First-principles data

formula  space group  case  functional  remark  result
bare (111)-oriented gold surface  -  ordered monolayer of the carboxylic acid C12H24O3 (R-COOH → RCOO* + ½ H2, R = 11-hydroxyundecyl), 1-molecule cell, 4.58 molecules/nm²  rev-vdW-DF2  without the herringbone reconstruction  number of tail bonds in the gauche conformation 0 per cell; number of adsorbate–surface bonds averaged over the molecules 2 per molecule; mean bonding distance between oxygen in the molecule and gold in the surface 2.24 Å
the reaction SiH3SiH2SiH2* → SiH3SiH2* + SiH2* on Si/Ti-terminated Ti5Si3(0001)  -  -  harmonic transition-state theory on optB88-vdW//rev-vdW-DF2  the same calculation in rev-vdW-DF2 missed its lab check on barriers; the program warned about an electronic state; only an estimate, as no saddle converged  log10 of the reverse rate constant in s⁻¹ at 300 °C, per site at unit coverages -2.4
Ca/Si co-substituted Al0.75Sc0.25N in the layered hexagonal phase, kept flat, with cation-site fractions of 2.08% and 2.08%, respectively  -  fully relaxed, single Al34Sc12SiCaN48 SQS  r2SCAN+rVV10  -  mean Bader charge on Al atoms 2.51 e; mean Bader charge on Sc atoms 1.88 e; mean Bader charge on Ca atoms 1.38 e; mean Bader charge on Si atoms 3.14 e; mean Bader charge on N atoms -2.34 e
amorphous indium gallium zinc oxide with an atomic ratio of In:Ga:Zn = 1:3:2  -  Zn atom (bonded to 4 O and 1 H; to 4 O without the defect; 1.97 Å from the defect) at an O vacancy holding one H (charge +1; as H on metal; the missing O was bonded to 2 Ga and 1 Zn; nearest metals Ga at 1.8 Å, Zn at 2.0 Å, Ga at 2.8 Å, Zn at 3.3 Å and Ga at 3.5 Å)  r2SCAN  not checked against measurements; a learned potential made the glass; includes a lasting rearrangement of the glass; without the cell's charged background, about 0.2 eV higher per unit of positive charge; with the core hole its sign may differ  Zn 1s binding energy shift in the initial-state approximation, relative to the Zn mean in the pristine film 0.56 eV; initial-state Zn 1s core-level shift (CLS) from the same atom's binding energy in the pristine structure 0.31 eV
a-InGaZnO4 (cooling rate 270 K/ps)  -  In atom (neighbours O at 2.09, 2.15, 2.17 and 2.19 Å; nearest metal Zn at 2.97 Å; 2.38 Å from the defect) at an O vacancy holding one H (charge 0; as H on metal; the missing O was bonded to 1 In, 1 Ga and 2 Zn; nearest metals Ga at 1.8 Å, Zn at 1.9 Å, Zn at 2.2 Å, In at 2.4 Å and Zn at 3.4 Å)  r2SCAN  a learned potential made the glass; it may ionize in a larger cell; this form is never the stable one in HSE06  integrated s spin density within the atom's PAW sphere 0.046 electrons; p-electron spin moment of the atom within its PAW sphere 0.028 electrons; on-site d spin population (PAW sphere) 0.009 electrons
Ga-Zn-O in the amorphous phase (Ga:Zn at. ratio 5:1)  -  O atom (bonded to 3 Ga; 2.67 Å from the defect) at an O vacancy with one H 2.8 Å away (charge -1; as H on metal; the missing O was bonded to 3 Ga; the metals nearest to the vacant site are Ga at 1.5 Å, Ga at 1.6 Å, Ga at 2.3 Å, Ga at 2.9 Å and Ga at 3.1 Å)  LAK on r2SCAN geometries  such values missed their lab check; a learned potential made the glass; metals trap two of the electrons  ¹⁷O NMR quadrupolar coupling parameter C_Q 5.54 MHz
Co interstitial in a-Ge2As3Se5  -  charge state +1, averaged over cells  PBEsol on r2SCAN geometries  not checked against measurements; a learned potential made the glass; the guest binds to a flaw of the glass in some cells  barrier for 10 Å migration out of its deepest site 1.26 eV
luzonite Ga0.75Al0.25As  P-43m  Cl_i center, ordered phase of the alloy  HSE06  a lower state may be missing; this method missed its lab check  charge-state transition level (+/-) referenced to the VBM 1.00 eV; charge-state transition level (+/-) under the CBM 0.67 eV
amorphous indium gallium zinc oxide with an atomic ratio of In:Ga:Zn = 3:1:1  -  Ga atom (with a share of the trapped electrons; neighbours O at 1.86, 1.93 and 1.93 Å; nearest metal Ga at 2.45 Å; 2.62 Å from the defect) at interstitial H (charge -1; as a hydroxyl; nearest metals Zn at 2.5 Å, In at 2.6 Å, In at 2.6 Å, Ga at 2.6 Å and In at 2.9 Å)  LAK on r2SCAN geometries  such values missed their lab check; a learned potential made the glass; metals trap two of the electrons, and in HSE06 such forms are almost never as stable as charge +1; includes a lasting rearrangement of the glass  ⁷¹Ga quadrupolar coupling constant C_Q -35.3 MHz; η (EFG) 0.31
TaN  P-6m2  dissolved Pd, rich limits set by the pure elements or spontaneous vacancies, ignoring other compounds  optB86b-vdW on r2SCAN geometries  not checked against measurements  Q_int (equilibrium, Ta-rich, from the most stable site) 10.05 eV; Q_int (equilibrium, N-rich, from the most stable site) 12.71 eV
3C-SiC  F-43m  Mn on Si's site, net spin 3 μB at charge 0 and 4 μB at charge -1  HISS + one-dimensional multiphonon theory with HSE06 coupling  the carrier changes its orbital on the way; from an extrapolated curve; other routes probably dominate; such values missed their lab check badly, and real capture can be far faster  σp(T = 300 K) for direct multiphonon capture of a hole at a defect of charge -1 4.5e-22 cm²
a-SiOC (9 at.% C, H-free, Si42C10O64 supercell)  -  reaction Si-O + H2S → Si-SH + H-O of one molecule with one Si-O bond, single typical site: bond length 1.67 Å, Si under attack with 3 O and 1 C neighbors, departing O with 2 Si neighbors and a bond angle of 131°  r2SCAN+rVV10  this method missed its lab check on reaction energies; the glass is a bond-switching model  reaction energy relative to the gas-phase molecule and the pristine glass (negative = exothermic) 1.26 eV
amorphous indium gallium zinc oxide with an atomic ratio of In:Ga:Zn = 1:3:6  -  Ga atom (bonded to 3 O and 1 H; to 4 O without the defect; 1.69 Å from the defect) at an O vacancy holding one H (charge +1; as H on metal; the missing O was bonded to 2 Ga and 1 Zn; nearest metals Ga at 1.8 Å, Ga at 1.8 Å, Zn at 2.6 Å, Zn at 3.2 Å and Ga at 3.4 Å)  r2SCAN  not checked against measurements; a learned potential made the glass; without the cell's charged background, about 0.2 eV higher per unit of positive charge; with the core hole its sign may differ  Ga 1s binding energy shift in the initial-state approximation, relative to the Ga mean in the pristine film 0.80 eV; initial-state Ga 1s core-level shift (CLS) from the same atom's binding energy in the pristine structure 0.72 eV
reaction Ru(C6H6)(tmm)* → Ru(CH2C(CH)CH2)(C6H6)* + H* on Ru(0001) precovered with 3.1 tmm per nm²  -  1.59 nm² cell, tmm: trimethylenemethane  optB88-vdW//rev-vdW-DF2  the same calculation in rev-vdW-DF2 missed its lab check on clean surfaces' barriers  forward barrier Ea,fwd, referenced to the adsorbed reactant 2.27 eV; energy of the activated complex relative to the reactant in the gas phase 1.55 eV
amorphous In-Ga-Zn oxide (In:Ga:Zn = 2:3:1)  -  O atom (bonded to 1 In, 1 Ga and 1 Zn; 3.12 Å from the defect) at an O vacancy (charge 0; the missing O was bonded to 1 In and 2 Ga; nearest metals Ga at 1.6 Å, In at 1.7 Å, Ga at 2.8 Å, Ga at 3.2 Å and Ga at 3.6 Å)  HSE06 on r2SCAN geometries  such values missed their lab check; a learned potential made the glass; includes a lasting rearrangement of the glass  ¹⁷O NMR quadrupolar coupling parameter C_Q 5.36 MHz
orthorhombic (Pca2_1) HfO2(001) ferroelectric capacitor with Cr(110) electrodes at zero bias  -  8 cation layers thick, bcc Cr strained to match the film, single domain with abrupt interfaces, polarization relative to cubic fluorite  PBEsol on r2SCAN+rVV10 geometries  the same calculation in HSE06 missed its lab check; the electrode is strained by up to 5.4%; sensitive to spin  electron Schottky barrier height with polarization pointing away from the interface 1.41 eV; electron Schottky barrier height with polarization pointing toward the interface 1.57 eV; Φp (P pointing away from the interface) 2.98 eV; hole Schottky barrier height with polarization pointing toward the interface 2.82 eV